Simulation summary

crystal, case, theory, remark, result
formation of [Mn(C2H7NO)(H2O)4]²⁺ from [Mn(H2O)6]²⁺ and C2H7NO with release of 2 H2O in aqueous solution, "ligand, in any protonation state: ethanolamine", r²SCAN-D4/SMD//B3LYP-D4 with no outer waters, the same calculation in ωB97M-V/SMD missed its lab check; the method's mean absolute error on like measurements is 8.8 log units, log10 of the complex formation constant at 25 °C 4.3
complexation reaction [RuF3(H2O)3] + F⁻ ⇌ [RuF4(H2O)2]⁻ + H2O in aqueous solution, -, ωB97M-V/SMD//B3LYP-D4 with no outer waters, this method missed its lab check; the method's mean absolute error on like measurements is 8.1 log units, log10 of the complex formation constant at 25 °C 12.6; standard-state reaction Gibbs free energy (25 °C) -72.0 kJ/mol
[IrCl(H2O)5]²⁺ + Cl⁻ = [IrCl2(H2O)4]⁺ + H2O in aqueous solution, -, DLPNO-CCSD(T)/CBS//B3LYP-D4 plus ωB97M-V/SMD solvation with no outer waters, the same calculation in ωB97M-V/SMD missed its lab check; the method's mean absolute error on like measurements is 9.5 log units; a structure keeps a stray imaginary mode, log10 of the complex formation constant at 25 °C 13.7
formation of [Co(NH2OH)2(H2O)4]²⁺ from [Co(NH2OH)(H2O)5]²⁺ and NH2OH in aqueous solution with release of H2O, "ligand, in any protonation state: hydroxylamine", PBE0-D3(BJ)/SMD//B3LYP-D4 with no outer waters, the same calculation in ωB97M-V/SMD missed its lab check; the method's mean absolute error on like measurements is 8.8 log units, log10 of the complex formation constant at 25 °C 4.2